formula & system & theory & remark & result \\
\hline
single interstitial Zr atom in a-W$_{2}$N & largest-void insertion with ionic relaxation, mean of the per-site values & RPBE on r2SCAN geometries & the same calculation in r2SCAN missed its lab check; a learned potential made the glass; single hops understate the barrier to diffusion & lowest hopping barrier (single jump) 2.10 eV; E$_{sol}$ at the saddle point of the easiest hop, referenced to bulk Zr 0.80 eV \\
(0001) surface of LaF$_{3}$ & reaction La* + 3 F* + iPrOH(g) → La vacancy + LaF2(OiPr)(g) + HF(g) at a top La atom (originally bonded to 9 F), in-plane supercell area: 1.33 nm2 & rev-vdW-DF2//r2SCAN+rVV10 & r2SCAN+rVV10 missed its lab check on which materials etch & overall ΔE per removed atom 5.92 eV \\
gaseous MoHCp2 & - & ωB97X-D3(BJ) & - & permanent dipole moment 0.87 D \\
amorphous In-Ga-Zn oxide (In:Ga:Zn = 2:1:2) & In atom (bonded to 4 O; 3.45 Å from the defect) at an O vacancy holding one H (charge -1; as H on metal; the missing O was bonded to 1 In, 1 Ga and 1 Zn; nearest metals Ga at 1.9 Å, Zn at 1.9 Å, In at 2.2 Å, In at 3.5 Å and Ga at 3.5 Å) & r²SCAN & not checked against measurements; a learned potential made the glass; it may ionize in a larger cell; metals trap two of the electrons, and in HSE06 such forms are almost never as stable as charge +1; without the cell's charged background, about 0.2 eV higher per unit of positive charge; with the core hole its sign may differ & In 1s BE shift (initial state only) vs. mean In BE of the defect-free film 0.06 eV; ΔE$_{B}$(In 1s, initial state) with respect to the same site in the defect-free cell 0.12 eV \\
Sn-doped m-HfO$_{2}$ (space group P21/c), 6.25 cat.% Sn, with uncompensated O vacancies at 3.12% of O sites & no applied stress, one SQS realization with cell contents Hf$_{30}$Sn$_{2}$O$_{62}$ & r2SCAN+rVV10 & - & average Born effective charge of Sn 3.33 e; average Born effective charge of Hf 5.17 e; average Born effective charge of O -2.61 e \\
V_O near the m-HfO$_{2}$(001)/a-SiO$_{2}$ interface & 5.9 Å into the monoclinic HfO2 from interface 1, total charge 0, reaction: among the atoms of the O vacancy + H2, a step that breaks Hf-H, Hf-H and Hf-H and forms Hf-H and Hf-H & HISS & one path at one site in one model; not checked against measurements & total-energy change from initial to final state 0.12 eV \\
amorphous In-Ga-Zn oxide (In:Ga:Zn = 2:1:3) & Zn atom (bonded to 4 O; 3.72 Å from the defect) at an O vacancy holding one H (charge +1; as H on metal; the missing O was bonded to 2 In and 2 Zn; nearest metals In at 1.9 Å, Zn at 1.9 Å, In at 2.4 Å, Zn at 2.4 Å and Zn at 3.7 Å) & r²SCAN & such values missed their lab check; a learned potential made the glass & electric quadrupole interaction constant C_Q(⁶⁷Zn) 20.0 MHz; EFG asymmetry parameter η 0.21 \\
reaction Ti(N(CH3)2)2Cl* → Ti(N(CH3)2)2* + Cl* on Si-terminated C49-TiSi2(021) (axes a < c < b) & - & optB88-vdW//rev-vdW-DF2 & the same calculation in rev-vdW-DF2 missed its lab check & forward activation barrier from the adsorbed reactant 0.58 eV \\